Simulation summary

Task: estimate the r2SCAN result for neutral interstitial La in Zn4LaMg2 [I4/mmm] (28-atom cell, from the pure elements).
Answer: formation energy E_f 5.03 eV

Task: estimate the LDA result for neutral interstitial Ni in NiPd3Ca2As4 [P-4m2] (30-atom cell, from the pure elements) (remark: doubtful: it includes the strain energy of another functional's geometry).
Answer: formation energy E_f 0.68 eV

Task: estimate the LDA result for a neutral Se vacancy (site 6 of 7) in GeGa4Se7 [Pc] (48-atom cell, from the pure elements) (remark: doubtful: it includes the strain energy of another functional's geometry).
Answer: formation energy E_f 1.98 eV

Q: What does PET-OMat-S (machine-learned potential) give for a neutral P vacancy in B4P2AsSb [P-4m2] (32-atom cell, from the pure elements) (remark: doubtful: the cell, or its vacuum, may be too small for this result)?
A: The formation energy E_f is 4.43 eV.

Task: estimate the LDA result for a neutral Ni-on-Ge antisite (site 2 of 4) in Ni5Pt3Ge5Si3 [Cm] (32-atom cell, from the pure elements) (remark: doubtful: it includes the strain energy of another functional's geometry).
Answer: formation energy E_f 1.63 eV

Task: estimate the r2SCAN result for a neutral P-on-Ga antisite (site 3 of 3) in Al2Ga3N4P [Cm] (30-atom cell, from the pure elements).
Answer: formation energy E_f 2.87 eV

Task: estimate the r2SCAN result for a neutral Au vacancy in AuAg5In2 [Pbam] (32-atom cell, from the pure elements).
Answer: formation energy E_f 0.79 eV

Q: What does PBEsol give for a neutral Pd vacancy (next to 1 Ge and 5 Si) in Pd3Ni3GeSi5 [P4mm] (48-atom cell, from the pure elements)?
A: The formation energy E_f is 1.81 eV.

Q: What does PBEsol give for a neutral Nb vacancy (site 1 of 2) in AlIrMo4Nb2 [Pm] (32-atom cell, from the pure elements)?
A: The formation energy E_f is 3.19 eV.

Task: estimate the MACE-MPA-0 (machine-learned potential) result for a neutral Mo vacancy in ordered W1.5Mo1.5Al [R32] (32-atom cell, from the pure elements).
Answer: formation energy E_f 2.97 eV

Task: estimate the LDA result for a neutral Si vacancy (3-fold site) in Si5C3 [I-42m] (40-atom cell, C-rich) (remark: doubtful: it includes the strain energy of another functional's geometry).
Answer: formation energy E_f 2.76 eV

Q: What does BEEF-vdW give for a neutral Ge vacancy in BaPdGe2 [R-3m] (52-atom cell, from the pure elements) (remark: doubtful: it includes the strain energy of another functional's geometry)?
A: The formation energy E_f is 1.02 eV.

Q: What does r2SCAN+SOC give for a neutral Ru-on-Ta antisite in Al4Ru5Ta [P4/mmm] (40-atom cell, from the pure elements) (remark: doubtful: it includes the strain energy of another functional's geometry)?
A: The formation energy E_f is 2.45 eV.

Q: What does MACE-MPA-0 (machine-learned potential) give for a neutral Zn-on-Mo antisite in Al3Zn9Mo2 [P-3m1] (42-atom cell, from the pure elements)?
A: The formation energy E_f is 1.95 eV.

Task: estimate the PBEsol result for a neutral Mg-on-Pd antisite (5-fold site) in Sr2MgPd3Ge4 [P-4m2] (30-atom cell, from the pure elements).
Answer: formation energy E_f 1.22 eV

Task: estimate the LDA result for a neutral La vacancy in Zn2Au4LaMg [R-3m] (32-atom cell, from the pure elements) (remark: doubtful: it includes the strain energy of another functional's geometry).
Answer: formation energy E_f 4.63 eV

Task: estimate the r2SCAN+D3(BJ)+SOC result for a neutral Bi-on-Sb antisite (site 1 of 2) in Y6As2Sb3Bi [P-1] (36-atom cell, from the pure elements) (remark: doubtful: it includes the strain energy of another functional's geometry).
Answer: formation energy E_f 0.61 eV

Task: estimate the r2SCAN result for a neutral Ca-on-Zn antisite (5-fold site) in SnZn3Au4Ca2 [P-4m2] (30-atom cell, from the pure elements).
Answer: formation energy E_f 0.59 eV

Q: What does r2SCAN+D3(BJ) give for a neutral Te-on-Ti antisite (next to 6 Se) in Hf3Ti2Se9Te [P3m1] (45-atom cell, from the pure elements)?
A: The formation energy E_f is 3.87 eV.

Task: estimate the HSE06 result for a neutral Sn vacancy (site 3 of 4) in ordered Sn0.5Ge0.5S0.5Se0.5 [Pm] (32-atom cell, from the pure elements) (remark: doubtful: it includes the strain energy of another functional's geometry).
Answer: formation energy E_f 2.43 eV

Task: estimate the PBEsol result for a neutral Ag-on-Au antisite in sylvanite (AgAuTe4) (24-atom cell, from the pure elements).
Answer: formation energy E_f 0.32 eV

Task: estimate the OFR2 result for neutral interstitial Cr in TiCrAgS4 [P2/m] (28-atom cell, from the pure elements) (remark: doubtful: it includes the strain energy of another functional's geometry).
Answer: formation energy E_f 0.44 eV

Q: What does LDA give for a neutral Zn vacancy (next to 4 Se) in Cd3Zn2Se4Te [R3m] (40-atom cell, from the pure elements) (remark: doubtful: it includes the strain energy of another functional's geometry)?
A: The formation energy E_f is 2.99 eV.

Task: estimate the HSE06 result for a neutral O vacancy (4-fold site) in RuCu2O5 [C2/m] (32-atom cell, from the pure elements) (remark: doubtful: it includes the strain energy of another functional's geometry).
Answer: formation energy E_f 1.54 eV

Task: estimate the PET-OMAD-S (machine-learned potential) result for a neutral N vacancy (site 1 of 5) in W4Ti2CN5 [P3m1] (48-atom cell, from the pure elements).
Answer: formation energy E_f 0.81 eV

Q: What does PET-OMat-S (machine-learned potential) give for a neutral Ag vacancy (site 6 of 7) in Ag7Pt5 [Pm] (36-atom cell, Ag-rich)?
A: The formation energy E_f is 1.07 eV.

Q: What does PBEsol give for a neutral Zr vacancy (site 4 of 5) in Zr12HfMg3 [P4/mmm] (32-atom cell, from the pure elements)?
A: The formation energy E_f is 2.46 eV.

Q: What does r2SCAN+SOC give for a neutral Ti-on-Ta antisite in TaTiSr2O6 [Fm-3m] (40-atom cell, from the pure elements)?
A: The formation energy E_f is -1.42 eV.

Q: What does LDA give for a neutral Li-on-Si antisite in NiScLiSi [F-43m] (32-atom cell, from the pure elements) (remark: doubtful: it includes the strain energy of another functional's geometry)?
A: The formation energy E_f is 3.26 eV.

Q: What does HSE06 give for a neutral Pt vacancy (next to 4 In and 8 Pt) in InPt6W [P4/mmm] (32-atom cell, from the pure elements) (remark: doubtful: it includes the strain energy of another functional's geometry)?
A: The formation energy E_f is 0.98 eV.

Q: What does LDA give for a neutral C interstitial in Y5CS5 [P-1] (33-atom cell, from the pure elements) (remark: doubtful: it includes the strain energy of another functional's geometry)?
A: The formation energy E_f is -0.40 eV.

Q: What does optPBE-vdW give for a neutral N vacancy (next to 1 Cu) in CuLa3N3 [P4/mmm] (28-atom cell, from the pure elements) (remark: doubtful: it includes the strain energy of another functional's geometry)?
A: The formation energy E_f is 2.91 eV.